1. Na2VF5 (C2/c): r2SCAN+U mean V spin moment together with the spin it induces in its surroundings 2 μ_B
2. tetragonal Ir4EuB4 (P4_2/n): r²SCAN CIE 1976 lightness 74, a* -2, CIELAB b* 2, chroma C* 3
3. Rb2Sc2PaS6 (C2/m): r2SCAN+rVV10 mean Bader basin volume V_Bader of Rb 28.0 Å³, mean Bader basin volume V_Bader of Sc 10.3 Å³, mean Bader basin volume V_Bader of Pa 19.9 Å³, mean Bader basin volume V_Bader of S 32.1 Å³
4. orthorhombic Bi3Sr2 (Pnna): r2SCAN+rVV10 interband contribution to ε2 at 3 eV 12, interband contribution to ε2 at 5 eV 6.7
5. tetragonal ZnRhLaSi2 (I-4m2): r²SCAN interband contribution to ε2 at 0.5 eV 39, interband contribution to ε2 at 0.75 eV 37, interband contribution to ε2 at 1 eV 30, interband contribution to ε2 at 1.25 eV 17, interband contribution to ε2 at 1.5 eV 17, interband contribution to ε2 at 2 eV 15
6. Cs2AgFeBr6 (Fm-3m): r2SCAN+U+rVV10 separation of the two highest valence bands in the VBM spin channel 0.66 eV
7. monoclinic ZnNaCsH4 (P2_1/m): r²SCAN hole effective mass along the c axis 1.0 m_e, m*h,b 1.6 m_e, mh* normal to the bc plane 7.5 m_e
8. cubic ZnIrHfMg (F-43m): r²SCAN g(EF) 0.51 per eV per atom
9. monoclinic K3SmP2O8 (P2_1/m): r²SCAN energy spacing of the two uppermost valence bands 0.00 eV
10. monoclinic ErBa2Cl7 (P2_1/c): r2SCAN+rVV10 K0 37 GPa
11. Rb3NbTe2Se2 (Fmm2): r2SCAN+rVV10 Nb–Se nearest-neighbor distance 2.38 Å, Nb–Te nearest-neighbor distance 2.66 Å, Rb–Se nearest-neighbor distance 3.39 Å
12. monoclinic CH3ON5 (Cc): r2SCAN+rVV10 shifted to the HSE06 gap direct absorption edge (α = 1 μm⁻¹) 4.50 eV, calculated absorption onset relative to the band gap 0.00 eV, direct absorption edge (α = 10 μm⁻¹) 4.62 eV, direct-transition absorption coefficient α(589 nm) 0.00 per μm, theoretical maximum power conversion efficiency of a 0.5 μm thick solar cell from direct absorption 0.0 %
13. orthorhombic BaAgCmSe3 (Cmcm): r2SCAN+rVV10 energy above hull (E_hull) 0.0 meV per atom, cohesive energy (E_coh) 4.70 eV per atom, crystallographic density Dx 7.39 g/cm3, total magnetization 0.00 μB per formula unit, formation energy per atom including spin-orbit coupling -1.748 eV per atom
14. monoclinic SnAlGa (P2_1/m): r²SCAN average Bader charge of Ga -0.51 e, average Bader charge of Al 0.67 e, average Bader charge of Sn -0.16 e
15. Sc3Mo4 (I4/mmm): r²SCAN Fermi-level DOS projected onto Sc 3d orbitals (per eV per Sc atom) 0.76, Fermi-level DOS projected onto Mo 4d orbitals (per eV per Mo atom) 0.64
16. CaMg2Br6 (C2/m): r2SCAN+rVV10 electron band mass 0.48 m_e
17. tetragonal RhNiCo2 (I4/mmm): r²SCAN Co–Ni nearest-neighbor distance 2.55 Å, Co–Rh nearest-neighbor distance 2.55 Å
18. tetragonal GdLaO2I2 (P4mm): r2SCAN+rVV10 cell volume per atom 25.2 Å³/atom
19. orthorhombic Al2GaPdLa (Imm2): r²SCAN spectral extent of optical hyperbolicity 0.00 eV, ⟨ε2^inter⟩ (800–2500 nm) 36
20. kingite (Al3(PO4)2F3·7H2O): r2SCAN+rVV10 K/G 1.75, vl 6.51 km/s, shear sound velocity 3.70 km/s, average elastic wave velocity vm 4.12 km/s, TD 601 K, minimum phonon thermal conductivity 1.9 W m-1 K-1
21. orthorhombic RuNiFeV (Pmmm): r²SCAN principal EFG component Vzz at the V site -0.76 ×10²¹ V/m², EFG asymmetry parameter η at the V site 0.11, magnitude of e²qQ/h at the V site 0.951 MHz, highest V NQR frequency 0.204 MHz, principal EFG component Vzz at the Fe site -3.14 ×10²¹ V/m², EFG asymmetry parameter η at the Fe site 0.43
22. NiZn3 (I4/mmm): r²SCAN interband contribution to ε2 at 0.5 eV 68, interband contribution to ε2 at 0.75 eV 18, interband contribution to ε2 at 1 eV 7.8, interband contribution to ε2 at 1.25 eV 6.4, interband contribution to ε2 at 1.5 eV 8.6, interband contribution to ε2 at 2 eV 16
23. tetragonal Ag2LaSi2 (I4/mmm): r²SCAN CIE 1976 lightness 73, a* -1, CIELAB b* -3, chroma C* 3
24. monoclinic Cu2Rb3CsAs2 (Pm): r2SCAN+rVV10 average Bader charge of Cs 0.67 e, average Bader charge of Rb 0.72 e, average Bader charge of Cu -0.14 e, average Bader charge of As -1.28 e